Computed values

Calculations on an intermediate of the gas-phase reaction RuCp2 + Si(OH)(OSiH3)3 → RuCp(OH) + Si(OSiH3)3(cyclo[CHCHCHCHCH]) (singlet, with both the old and the new bonds; second reactant: a molecular model of a lone silanol; surface modeled: silica) with ωB97X-D3(BJ) yield a Ru-C distance (bond that the reaction breaks) of 2.16 Å, a Ru-C Mayer bond order (bond that the reaction breaks) of 2.24, a Si-O distance (bond that the reaction breaks) of 1.92 Å, a Si-O Mayer bond order (bond that the reaction breaks) of 0.68, a Ru-O distance (bond that the reaction forms) of 2.09 Å and a Ru-O Mayer bond order (bond that the reaction forms) of 0.43.
Calculations on the gas-phase protolysis RuCp2 + HBr → RuCpBr + CpH with ωB97X-D3(BJ) yield a Ru-C distance (reacting bond in the first reactant) of 2.17 Å, a Ru-C Mayer bond order (reacting bond in the first reactant) of 2.44, a Hirshfeld charge on the Ru in the first reactant of 0.30 e, a H-Br distance (reacting bond in the second reactant) of 1.42 Å and a H-Br Mayer bond order (reacting bond in the second reactant) of 0.99.